Q: What does HSEsol give for Mg8Cd7GeSe8S8 [Cm]?
A: The calculated E_g^SOC is 1.85 eV, the ρ is 4.01 g/cc and the energy above the convex hull of competing phases is 91 meV atom⁻¹.

Task: estimate the r²SCANh result for Ag40LuSb7S32 [#8].
Answer: calculated E_g^SOC 1.47 eV, ρ 6.19 g/cc and energy above the convex hull of competing phases 26 meV atom⁻¹

Task: estimate the r²SCANh result for Zn7Mg24BaS32 [#215].
Answer: calculated E_g^SOC 4.03 eV, ρ 2.55 g/cc and energy above the convex hull of competing phases 58 meV atom⁻¹

Q: What does r²SCANh give for Ga7ScAg8O16 [#12]?
A: The calculated E_g^SOC is 2.04 eV, the ρ is 7.08 g/cc and the energy above the convex hull of competing phases is 12 meV atom⁻¹.

Task: estimate the B3LYP result for SnTi16Pb7O48 [#12].
Answer: calculated E_g^SOC 2.56 eV, ρ 5.86 g/cc and energy above the convex hull of competing phases 56 meV atom⁻¹

Q: What does r²SCANh give for Sn16ZnMg15O48 [#146]?
A: The calculated E_g^SOC is 4.29 eV, the ρ is 5.75 g/cc and the energy above the convex hull of competing phases is 15 meV atom⁻¹.

Task: estimate the DFT-HSE06 result for ZnCa7Ge16O40 [#1].
Answer: calculated E_g^SOC 4.48 eV, ρ 4.94 g/cc and energy above the convex hull of competing phases 18 meV atom⁻¹

Q: What does HSEsol give for Mg7Cd8GeSe8S8 [Cm]?
A: The calculated E_g^SOC is 2.18 eV, the ρ is 4.17 g/cc and the energy above the convex hull of competing phases is 87 meV atom⁻¹.